Simulation summary

Task: estimate the PET-OMat-S (machine-learned potential) result for Y₄Zn₃Ga [#166].
Answer: mean atomic volume 22.9 Å³ per atom

Q: What does r²SCAN give for Cu₈AgAu [#10]?
A: The mean atomic volume is 12.9 Å³ per atom.